According to r2SCAN meta-GGA, Ir₃Ti₂Hf₃ [P6₃/mcm, no. 193] has a maximum integrated spin magnetization within an atomic sphere of 0.25 μB.
According to r2SCAN+U, CuMo3O10·H2O [Pnma] has a maximum integrated spin magnetization within an atomic sphere of 0.77 μB, an average spin splitting within 1 eV below the valence band maximum of 0.007 eV and a mean spin-splitting energy over the first 1 eV of the unoccupied bands of 0.002 eV.